* Ru (space group No. 194), Sb diffusing by the vacancy mechanism, on Ru's site, paired with a vacancy of Ru: r²SCAN q_Bader(Sb) at the transition state 0.41 e, magnetic moment of Sb at the transition state 0 μ_B, saddle-point relaxation volume 4.4 Å3, shortest Sb–Ru separation in the transition-state geometry 2.51 Å
* TaC (space group No. 225), added Sb atom, having taken the site of one C, which it pushed off: r²SCAN Sb Bader charge -0.36 e, μ(Sb) 0 μ_B, trace of the relaxation volume tensor 30.3 Å3, minimum Sb-C distance 2.10 Å, minimum Sb-Ta distance 2.54 Å
* low-cristobalite SiO₂ (101) facet terminated by single silanols at 4.9/nm², Sb atom (in C6H18SbSi2Sn; bonded to 2 Si and Sn) of the adsorbed product of the step O-SnCl* + Sb(SiMe3)3 → O-Sn(Sb(SiMe3)2)* + SiMe3Cl (earlier: SnCl2 binds at O-H and loses Cl as HCl), coverage 0.61 per nm²: r2SCAN on r2SCAN+rVV10 geometries (remark: the product may have lower forms) ground-state partial charge on Sb from Bader analysis -0.42 e, Q_Bader of Sb (final state, incl. core-hole charge) -0.65 e, adsorbate Bader electron gain in the core-hole state (overstates charge transfer) 0.14
* amorphous Ni₅₀Ta₅₀ with one Ta atom replaced by Sb, mean over sites: r²SCAN (remark: a learned potential made the glass) net Bader charge of Sb -0.53 e, V_B(Sb) 20.0 Å3, magnetic moment per Sb atom 0 μ_B, distance between Sb and the closest atom 2.45 Å
* Sb on Ta's site in amorphous Ta39Al14N47, mean over sites: r²SCAN (remark: a learned potential made the glass) net Bader charge of Sb -0.18 e, V_B(Sb) 22.6 Å3, magnetic moment per Sb atom 0 μ_B, distance between Sb and the closest atom 2.33 Å
* Sb_i in amorphous La₂O₃, charge +3, mean over cells' lowest sites: r²SCAN (remark: a learned potential made the glass) net Bader charge of Sb 1.78 e, M_tot 0.0 μ_B
* an extra Sb atom in amorphous Cu50Ta50, relaxed from the largest voids, mean over sites: r²SCAN (remark: a learned potential made the glass) Bader charge of Sb at rest -0.57 e, volume of the Bader basin of Sb at its resting site 21.0 Å3, magnetic moment on Sb at its relaxed site 0 μ_B, shortest Sb–X distance (X = any atom), relaxed geometry 2.56 Å
* cubic GaSb, Hᵢ–V(Sb) complex, charge 0, atom: Sb with 4 Ga at 2.61 to 2.69 Å, 4.4 Å from the defect: r²SCAN ground-state q_Bader(Sb) -0.31 e, Sb Bader charge variation ΔQ with respect to the perfect lattice 0.00 e
* Ta₄N₅ (space group No. 87), migration of the Sb interstitial: r²SCAN q_Bader(Sb) at the transition state 1.99 e, magnetic moment of Sb at the transition state 0 μ_B, saddle-point relaxation volume 20.4 Å3, shortest Sb–N separation in the transition-state geometry 2.15 Å